C2SiTa in P3m1, #156, P3m1 order with 25% unlike pairs by DFT-PBEsol -> volume 12.2 Å³ per atom
NbSSe, 2D form, +0.5% biaxial strain in its plane by DFT-PBE (remark: doubtful) -> work function 5.65 eV
AlGa2InO6 in Cm, #8, -1.6% biaxial strain in the (001) plane by DFT-PBEsol -> longest distance from Al to its first shell of neighbours 1.797 Å, strain normal to the (001) plane 1.075 %
wurtzite GaN in P63mc, +3% biaxial strain in the (0001) plane by HSE06@PBE -> calculated smallest direct gap 2.480 eV; vs experimental value: unstrained GaN (hexagonal, P63mc): band gap 3.4 eV
Ag4InLa2Mg in P4/mmm, #123 by DFT-r2SCAN -> density of states within about 0.2 eV of the Fermi level 0.683 states/eV per atom
B8FeRe in C2/m, #12 by revPBE -> density of states within about 0.2 eV of the Fermi level 0.238 states/eV per atom
LiScO2 (lithium scandate) in P63/mmc, #194 by DFT (LDA) -> electron effective mass 0.58 electron masses
ordered Sc0.875Ga0.125N in C2/m, #12 by DFT-r2SCAN -> electron effective mass 0.30 electron masses
SnSi2Ge3 in Cc by DFT-PBE -> calculated smallest direct gap 0.408 eV
W5N6 in P63/mcm, on the lattice of Nb5N6 by DFT-PBE -> density of states within about 0.4 eV of the Fermi level 0.467 states/eV per atom
ordered W0.5Mo0.5S2, 2D form, +1% uniaxial strain in its plane, at right angles to a shortest lattice vector by DFT-PBE -> electron affinity 4.24 eV
ordered Zr0.5Hf0.5N in P-6m2, #187, on the lattice of ZrTiN2 by DFT-PBEsol (remark: doubtful) -> mean Fermi velocity 5.234 10⁵ m/s
MoReS3Se in P3m1, #156 by DFT-PBE -> density of states within about 0.2 eV of the Fermi level 0.408 states/eV per atom
ClHg2P in P3m1, #156 by r2SCAN+D3(BJ) -> density of states within about 0.2 eV of the Fermi level 0.145 states/eV per atom
Ge4S3Se5 in C2 by optB88-vdW -> hole mass (harmonic mean over directions) 1.563 m_e
K2YV5O15 in Cmmm by DFT-r2SCAN -> magnetic moment 0.00 μB per atom